DFT results

Nb$_2$Mo$_3$Se$_{10}$ (Cm, No. 8), at p = 2 GPa by rVV10 (remark: doubtful: the average over energy may be far from the value at the Fermi level itself, and can even change the other way) => density of states N(E) averaged over approximately E$_F$ ± 0.4 eV 0.334 states/eV per atom
Ru$_3$Ir$_2$PdNi$_6$ (Pmm2, No. 25), lattice parameters set to Fe$_3$Ir$_2$PdNi$_6$ values by HSE => density of states N(E) averaged over approximately E$_F$ ± 0.4 eV 0.923 states/eV per atom
CoNi4Ru2Al4 (P3m1) by HSE => density of states N(E) averaged over approximately E$_F$ ± 0.4 eV 0.280 states/eV per atom, spin polarisation near the Fermi level -10.97 %, highest spin magnetic moment among all atomic sites 1.675 μ_B
Y$_6$AsBi$_3$Sb$_2$ (C2, No. 5), uniaxial [100] strain of +3%, laterally clamped by GGA-PBEsol => density of states N(E) averaged over approximately E$_F$ ± 0.4 eV 0.183 states/eV per atom, strain energy 7.891 meV/atom, longitudinal stress in uniaxial tension (+) or compression (−) 3.042 GPa
Ca$_2$CoNi$_3$ (C2/m, No. 12), uniaxial [010] strain of +3.6%, laterally clamped by HSE12 => density of states N(E) averaged over approximately E$_F$ ± 0.4 eV 0.261 states/eV per atom, spin polarisation near the Fermi level -3.02 %, highest spin magnetic moment among all atomic sites 1.891 μ_B
TaNb$_2$Ni$_2$Al$_7$ (Cm, No. 8), under uniaxial strain of +3% in the [010] direction by HSE => density of states N(E) averaged over approximately E$_F$ ± 0.4 eV 0.380 states/eV per atom
MnPd$_9$Au$_2$ (P4/mmm, No. 123) by BEEF-vdW => density of states N(E) averaged over approximately E$_F$ ± 0.4 eV 1.099 states/eV per atom, spin polarisation near the Fermi level -4.67 %, highest spin magnetic moment among all atomic sites 4.057 μ_B
orthorhombic Ta3ReS6Se2 (Imm2, no. 44), -3% (010) biaxial strain by HSE06+D3(BJ) => density of states N(E) averaged over approximately E$_F$ ± 0.4 eV 0.277 states/eV per atom
Sc$_8$BiSbTe$_6$ (Fmm2, No. 42), under uniaxial strain of -1% in the [010] direction by HSE => density of states N(E) averaged over approximately E$_F$ ± 0.4 eV 0.427 states/eV per atom
Ti$_{10}$B$_5$CSi$_4$ (Pm, No. 6), under uniaxial strain of +1% in the [100] direction by vdW-DF-C09 => density of states N(E) averaged over approximately E$_F$ ± 0.4 eV 0.490 states/eV per atom
Mg2In4AlZnSn4 (I222), -1.5% biaxial strain in the (010) plane, other dimensions held by HSE (remark: doubtful) => density of states N(E) averaged over approximately E$_F$ ± 0.4 eV 0.304 states/eV per atom, strain energy 4.050 meV/atom
G-phase MnAl$_{12}$, under uniaxial strain of +1.5% in the [111] direction by r²SCAN => density of states N(E) averaged over approximately E$_F$ ± 0.4 eV 0.274 states/eV per atom, strain energy 2.056 meV/atom, longitudinal stress in uniaxial tension (+) or compression (−) 2.768 GPa
WMo$_2$O$_8$ (P$\bar{3}$m1, No. 164), ε$_{biax}$ = +3% in the (001) plane by HSE => density of states N(E) averaged over approximately E$_F$ ± 0.4 eV 0.227 states/eV per atom
Ta6O (C2/m) by HISS => density of states N(E) averaged over approximately E$_F$ ± 0.4 eV 0.362 states/eV per atom
4Hb-TaSe2 (P63/mmc), -2.4% biaxial strain in the (10-10) plane by rev-vdW-DF2 => density of states N(E) averaged over approximately E$_F$ ± 0.4 eV 0.543 states/eV per atom, strain energy 8.762 meV/atom, avg. in-plane stress (+ = tension) -2.846 GPa
FeCo$_{10}$Ni (Pmm2, No. 25), at p = 20 GPa by OFR2 => density of states N(E) averaged over approximately E$_F$ ± 0.4 eV 0.916 states/eV per atom, spin polarisation near the Fermi level -42.87 %, highest spin magnetic moment among all atomic sites 2.365 μ_B